DFT results

crystal; case; method; remark; lower bound on log10(r_uptake on W(110) / r_uptake on Si3N4) at 150 °C; lower bound on log10(r_uptake on W(110) / r_uptake on Si3N4) at 250 °C; lower bound on log10(r_uptake on W(110) / r_uptake on Si3N4) at 350 °C; upper estimate of log10 of the uptake rate on W(110) relative to Si3N4 at 150 °C; upper estimate of log10 of the uptake rate on W(110) relative to Si3N4 at 250 °C; upper estimate of log10 of the uptake rate on W(110) relative to Si3N4 at 350 °C
bare W(110) versus amorphous Si3N4 with 4.3 NH2 and 4.3 NH per nm²; "initial uptake of methoxo(methyl)bis(methylcyclopentadienyl)hafnium after the inhibitor acetylacetone (enol) (100 Pa; a full layer wherever it stays), precursor at 10 Pa"; transition-state theory on optB88-vdW//r2SCAN+rVV10 (no better than guessing on published processes); "r2SCAN+rVV10 missed its lab check on sticking probabilities; first steps on ideal surfaces, not a film's selectivity; one patch of a glass that a learned potential made; the limits are for a further step that takes 1 s or no time; the slab has a lower form; this approach missed its lab check on selectivity; uptake on W(110) may be too high"; 50.4; 40.9; 34.5; 71.4; 57.8; 48.6